Calculated properties

At the scalar-relativistic CCSD(T) level, an isolated pair of neutral Mg and K atoms (lowest electronic state found, spin-unrestricted) (remark: unlike r2SCAN's) shows a 2M_S at R = 0.6 Å of 1.